{"compound": "(110)-oriented Fe3Ta2La surface", "space_group": "No. 123", "system": "d_slab = 4.3 Å", "method": "r2SCAN+rVV10", "remark": "doubtful: the reference from which the result counts may be unsound", "γ_surf [J m⁻²]": 1.67}
{"compound": "Mg4IrCu", "space_group": "I422", "system": "Cd substituting for Mg, 1 in 32", "method": "DFT (r2SCAN)", "energy of substitution [eV]": 0.26}
{"compound": "RaMnSbF", "space_group": "P4/nmm", "method": "DFT (r2SCAN)", "remark": "not the ground state", "magnetic moment [μ_B/atom]": 1.22}
{"compound": "(010)-oriented AuSrSbSe3 surface", "space_group": "No. 11", "system": "d_slab = 8.0 Å", "method": "hybrid DFT (HSE06)", "calculated E_gap [eV]": 1.46}
{"compound": "W3Ti2C2N3", "space_group": "No. 156", "system": "F substitutional on C (F_C) (next to 6 W), 1 of 8 replaced", "method": "DFT (r2SCAN)", "remark": "doubtful: the result may have an error that comes from the set-up or the analysis", "average distance from the dopant site to its 6 nearest neighbors [angstrom]": 2.291}
{"compound": "ZnRh6Ir", "space_group": "No. 123", "system": "neutral Zn on the Rh site (Zn_Rh) (next to 2 Ir, 8 Rh and 2 Zn), simulation box of 32 atoms", "method": "hybrid DFT (HSE06)", "density of states within about 0.4 eV of the Fermi energy [states/eV per atom]": 0.647}
{"compound": "Pb3Mg2S5", "space_group": "No. 12", "system": "neutral S on the Pb site (S_Pb) (site 2 of 2), simulation box of 40 atoms", "method": "DFT (r2SCAN)", "mean outward relaxation of the nearest neighbours around the defect [angstrom]": -0.043, "largest atomic shift in the host crystal [angstrom]": 0.515}
{"compound": "InNiLa", "space_group": "No. 157", "method": "DFT (r2SCAN)", "lattice parameter along the a axis [angstrom]": 7.601, "unit-cell parameter c [angstrom]": 4.021}
{"compound": "RuLaBa2O6", "space_group": "No. 2", "system": "Co substitutional on Ru (Co_Ru), 1 of 4 replaced", "method": "hybrid DFT (HSE06)", "remark": "not the ground state; doubtful: it includes the strain energy of another functional's geometry", "energy of substitution [eV]": 2.53}
{"compound": "(110)-oriented L21 InPd2Ti surface", "system": "d_slab = 4.5 Å", "method": "MS-B86bl", "remark": "doubtful: it includes the strain energy of another functional's geometry", "γ_surf [J m⁻²]": 1.29}
{"compound": "ordered Ga0.25Al0.75P0.5Sb0.5", "space_group": "No. 8", "method": "DD-PBE0", "calculated E_gap [eV]": 0.96}
{"compound": "Sn3Pd7Mn2", "space_group": "No. 139", "system": "neutral Mn on the Sn site (Mn_Sn) (8-fold site), simulation box of 24 atoms", "method": "hybrid DFT (HSE06)", "density of states within about 0.4 eV of the Fermi energy [states/eV per atom]": 0.322, "spin polarisation in the vicinity of the Fermi level [%]": -3.37, "total magnetization of the cell [Bohr magnetons]": 23.33, "largest atomic spin magnetic moment [Bohr magnetons]": 4.516}